DFT results

Compound	Symmetry	System	Theory	Remark	Result
(110) Al₂TeO₆ surface	P4₂/mnm	-	band alignment in G0W0 (on r2SCAN's bands)	-	ionisation energy by G0W0 10.09 eV; electron affinity by G0W0 4.74 eV
Sr₇Bi₂₃O₄₀	C2/m	-	r2SCAN+rVV10	-	volume 18 Å³ per atom
KNaCaTaAs₃	Pnma	-	r2SCAN	-	formation energy -0.8 eV per atom
KLiIn₂S₄	I4̄2m	face: (0 0 1)	r2SCAN+rVV10	with most of the surface rearranged	share of the equilibrium shape on {001} 28 %
SrDy₃Si₄	Pmmn	-	r2SCAN+rVV10	-	density 6.30 g/cm³; energy above competing phases 28 meV/atom; states at Fermi level 0.44 per eV per atom
ScPtAl	P6̄2m	-	r2SCAN	-	spin polarisation of the current, negative for the minority spin 0.00 %; lowest plasma frequency of any direction 3.57 eV; highest plasma frequency of any direction 5.66 eV; resistivity times mean free path 12.0 10⁻¹⁶ Ω m²; resistivity times mean free path, along the best axis 7.4 10⁻¹⁶ Ω m²; resistivity times mean free path, along the worst axis 17.4 10⁻¹⁶ Ω m²
CaYNiTaO₆	Pc	-	r2SCAN+U	-	net magnetic moment 0.0 μB per atom
KInO₂	P6₃/mmc	-	HSE06	-	calculated band gap 3.7 eV